PBEsol run on α-cristobalite SiO2(101) with 4.9 single silanols per nm², band of the Si-O stretch of O bonded to Si and Zn (one mode per cell) at the reacting site after the step Zn-O-H* + Hf(NMe2)4 → Zn-O-Hf(NMe2)3* + HNMe2 (earlier: ZnMe2 binds at O-H and loses Me as CH4, then H2O replaces the grafted group's Me with OH, releasing CH4), 1.6 nm² cell (remark: the product may have lower forms) finished: average length of the stretching bonds = 1.587 Å
rev-vdW-DF2 run on otherwise H-covered Si(110), band of the Si-H stretch of SiH3 bonded to Si (2 modes per cell) at the reacting site after the step Si2H6(g) → Si2H5* + H* (at two bonded surface atoms (bare Si and bare Ge)), 1.3 nm² cell (remark: the product may have lower forms) finished: average length of the stretching bonds = 1.497 Å